GaN(101̄0) with all top-layer Ga capped by one F and all top-layer N by one H, plus 6.1 adsorbed HF per nm², 0.99 nm² surface cell / r2SCAN+rVV10 (remark: a rebuilt layer, which a real surface needn't reach; from a provisional projection) / mean ICOHP of the intact back bonds to N before the modification (surface Ga bonded to 1 F of the added atoms): -5.58 eV / mean ICOHP of the intact back bonds to N after the modification (surface Ga bonded to 1 F of the added atoms): -4.85 eV
AlN(0001̄) under H coverage, reaction GeH4(g) + H* → GeH3* + H2(g) (exchange with a surface group; the molecule's Ge atom gives one of its own H atoms to the leaving group, and takes the surface's) at a surface N atom, H on 75% of the outermost-layer atoms, 1.00 nm² cell / HSE06-D3(BJ)//r2SCAN+rVV10 (remark: its k-points omit Γ, so the gap may be too wide) / calculated gap of the thin slab with its surface states (before the step): 4.11 eV / highest occupied level of the slab (before the step, relative to vacuum): -4.78 eV / lowest unoccupied level of the slab (before the step, relative to vacuum): -0.67 eV / calculated gap of the thin slab with its surface states (after the step, with any gaseous product gone): 4.19 eV / highest occupied level of the slab (after the step, with any gaseous product gone, relative to vacuum): -4.95 eV / lowest unoccupied level of the slab (after the step, with any gaseous product gone, relative to vacuum): -0.77 eV
amorphous Al₂O₃ with a surface OH density of 7.2 nm⁻², C atom (in C2H6In; bonded to 3 H and In; C-In 2.14 Å) of the adsorbed product of the step O-H* + InMe3 → O-InMe2* + CH4, adsorbed at a surface density of 0.90 × 10¹⁴ per cm² / r2SCAN ΔSCF on r2SCAN+rVV10 geometries (remark: its lab check passed, but had no case like this; one small patch, and a learned potential made the glass; the surface is metastable, as it has a lower form; the product may have lower forms) / core-level C 1s binding energy (from the vacuum level of the adsorbate-free surface, calibrated to one measured line): 288.82 eV
amorphous In-Ga-Zn oxide (In:Ga:Zn = 1:4:1), O atom (bonded to 3 In and 1 Ga at 1.91 to 2.41 Å), defect-free, quenched sample 4 / LAK on r2SCAN geometries (remark: such values missed their lab check; a learned potential made the glass) / quadrupole coupling C_Q of ¹⁷O: -1.92 MHz
Be-doped polar orthorhombic Hf₀.₅Zr₀.₅O₂ (Pca2₁) with Be on 3.12% of cation sites and charge-compensating vacancies on 1.56% of O sites, (111) film, 0% epitaxial strain, one Zr₁₆Hf₁₅BeO₆₃ SQS supercell / r2SCAN+rVV10 / mean polar displacement of the anions from their fluorite sites: 0.234 Å
gaseous GaMe2(OH2), name: aquadimethylgallium / binary-encounter-Bethe (BEB) theory on G0W0 levels//ωB97X-D3(BJ) (remark: not checked against measurements) / electron energy at the peak of the ionization cross section: 72 eV
β-Si3N4(0001) with 6.0 NH2 and 6.0 NH per nm², reaction N-SiH2(NHtBu)* + NH2 → N-SiH2(NH2)* + NHtBu (ligand's substitution by a radical; following N-H* + SiH2(NHtBu)2 → N-SiH2(NHtBu)* + tBuNH2; the grafted Si is bonded to one NH of the surface), 1.50 nm² cell / r2SCAN+rVV10 (remark: not checked against measurements; a barrierless path may exist) / activation barrier (from the start of the path): 0.06 eV / transition-state energy (relative to the separated reactants): -0.23 eV / reverse barrier (from the adsorbed products): 0.44 eV / overall barrier (largest rise from any state to a later one, desorption included): 0.40 eV
reaction Ti(N(CH3)2)3Cp(g) + 2 SiH3Cl(g) → TiSi(s) + 3 CH3NCH2(g) + SiCl2(g) + 5/2 C2H4(g) + 2 H2(g) / optB88-vdW//rev-vdW-DF2 (remark: this method missed its lab check, putting depositions too far uphill) / electronic reaction energy: 5.62 eV / reaction free energy with each gas at 1 bar (200 °C): 1.31 eV / reaction free energy with each gas at 1 bar (300 °C): 0.48 eV / reaction free energy with each gas at 1 bar (400 °C): -0.34 eV
amorphous 2:3:1 indium-gallium-zinc oxide, Ga atom (bonded to 5 O; to 4 O without the defect; 3.73 Å from the defect) at interstitial H (charge +1; as a hydroxyl; nearest metals Ga at 2.5 Å, Ga at 2.6 Å, Ga at 2.6 Å, Zn at 2.7 Å and In at 2.8 Å) / DFT (r2SCAN) (remark: not checked against measurements; a learned potential made the glass; without the cell's charged background, about 0.2 eV higher per unit of positive charge; with the core hole its sign may differ) / initial-state Ga 1s binding-energy shift (relative to its element's mean in the defect-free film): 0.14 eV / initial-state Ga 1s binding-energy shift (relative to the same atom without the defect): 0.15 eV
gas-phase dissociation MnCp(CO)2(NCMe)⁺ → MnCp(CO)2 + MeCN⁺, NCMe: acetonitrile / ωB97M-V//ωB97X-D3(BJ) (remark: not checked against measurements; the double hybrid and the other functionals disagree; a ground state's spin is unsure) / dissociation energy at 0 K: 6.96 eV
B transport along the Σ7 symmetric tilt grain boundary of fcc Ir (boundary plane (321), tilt axis [1̄11]) / RPBE (remark: the same calculation in r2SCAN missed its lab check) / segregation energy from its most stable site in bulk Ir (negative if bound): -1.48 eV
zinc oxide, N_O defect, charge state q = 0, spin S = 1/2, defect density 1×10²⁰ cm⁻³, relaxation time approximation at 300 K / r2SCAN + T-matrix and Boltzmann transport (remark: this method missed its lab check; leaves out scattering by the defect's spin or reorientation; the change in the bonds probably reaches beyond the atoms calculated) / phonon frequency (below which 50% of the heat is carried): 2.2 THz / phonon mean free path (below which 50% of the heat is carried): 96 nm